Computed values

| Compound | Space group | Case | Method | Remark | Surface energy [J/m²] |
|---|---|---|---|---|---|
| Mg1 O3 V1 | #63 | (110) facet, film thickness 18.6 Å | GGA-PBEsol | - | 1.19 |
| Nb1 O8 Ti1 W2 | #65 | (100) facet, film thickness 10.1 Å | MS1 | doubtful: it includes the strain energy of another functional's geometry | 1.11 |